DFT results

Within r2SCAN meta-GGA, Nb15WC16 [Im-3m] is found to have a crystallographic density D_x of 8.21 g cm⁻³, a decomposition energy ΔE_d (compound minus competing phases) of 33 meV/atom, an energy of cohesion of 7.65 eV/atom and a D(E_F) of 0.37 per eV per atom.